DFT results

[r2SCAN] In-Ga-Zn oxide (amorphous, 3:1:1 metal atomic ratio), In atom (bonded to 6 O; 3.69 Å from the defect) at interstitial H (charge -1; as a hydroxyl; nearest metals In at 2.4 Å, In at 2.7 Å, In at 2.7 Å, In at 3.0 Å and Ga at 3.2 Å) (remark: not checked against measurements; a learned potential made the glass; the structure isn't a minimum in HSE06; it may ionize in a larger cell; metals trap two of the electrons, and in HSE06 such forms are almost never as stable as charge +1; without the cell's charged background, about 0.2 eV higher per unit of positive charge; with the core hole its sign may differ): In 1s binding energy shift in the initial-state approximation, relative to the In mean in the pristine film = -0.09 eV, initial-state In 1s core-level binding energy shift relative to the same atom in the defect-free structure = 0.14 eV
[r2SCAN] In-Ga-Zn oxide (amorphous, 3:2:1 metal atomic ratio), In atom (with a share of the trapped electrons; neighbours O at 2.14, 2.19, 2.20 and 2.29 Å; nearest metal Ga at 2.58 Å; 1.57 Å from the defect) at an O vacancy (charge 0; the missing O was bonded to 1 In, 2 Ga and 1 Zn; nearest metals In at 1.6 Å, Ga at 1.6 Å, Ga at 2.7 Å, Zn at 3.1 Å and Ga at 3.2 Å) (remark: not checked against measurements; a learned potential made the glass; the structure isn't a minimum in HSE06; with the core hole its sign may differ): In 1s binding energy shift in the initial-state approximation, relative to the In mean in the pristine film = 0.12 eV, initial-state In 1s core-level binding energy shift relative to the same atom in the defect-free structure = 0.15 eV
[r2SCAN] amorphous In-Zn oxide (In:Zn = 2:1), In atom (bonded to 5 O; 3.14 Å from the defect) at interstitial H (charge +1; as a hydroxyl; nearest metals In at 2.6 Å, In at 2.7 Å, In at 3.0 Å, In at 3.1 Å and In at 3.1 Å) (remark: not checked against measurements; a learned potential made the glass; includes a lasting rearrangement of the glass; without the cell's charged background, about 0.2 eV higher per unit of positive charge; with the core hole its sign may differ): In 1s binding energy shift in the initial-state approximation, relative to the In mean in the pristine film = -0.18 eV, initial-state In 1s core-level binding energy shift relative to the same atom in the defect-free structure = 0.11 eV
[r2SCAN] amorphous InGaZnO4 (cooled at 270 K/ps), In atom (bonded to 5 O; 2.77 Å from the defect) at an O vacancy with one H 4.0 Å away (charge +1; as H on metal; the missing O was bonded to 1 In and 2 Zn; the metals nearest to the vacant site are Zn at 1.8 Å, In at 2.2 Å, Zn at 2.3 Å, In at 2.8 Å and Ga at 3.1 Å) (remark: not checked against measurements; a learned potential made the glass; includes a lasting rearrangement of the glass; without the cell's charged background, about 0.2 eV higher per unit of positive charge; with the core hole its sign may differ): In 1s binding energy shift in the initial-state approximation, relative to the In mean in the pristine film = 0.38 eV, initial-state In 1s core-level binding energy shift relative to the same atom in the defect-free structure = 0.13 eV